First-principles data

| crystal | case | theory | shortest V-F distance (center to ligand) [Å] | longest V-F distance (center to ligand) [Å] | smallest F-V-F angle [degrees] | largest F-V-F angle [degrees] |
|---|---|---|---|---|---|---|
| gaseous VF3 | name: vanadium trifluoride | ωB97X-D3(BJ) | 1.741 | 1.754 | 112 | 124 |